First-principles data

According to HISS, a near-interface O dangling-bond defect (O bonded to two Hf) with additional H in a-HfO2/monolayer WSe2 (1.2 Å into the amorphous HfO2 from interface 2) (remark: one site in one model; shallow levels aren't counted; a lower structure may be missing) has a stable charge across the gap of monolayer WSe2 of 0.00 e.